DFT results

HSE06 run on Ag13In3 (space group Amm2), Si substituting for In (next to 11 Ag and 1 In), 1 in 6 finished: ΔE_sub = 1.21 eV
PBEsol run on Ru₂PbBaO₆ (space group P3m1, trigonal) finished: theoretical Eg = 0.00 eV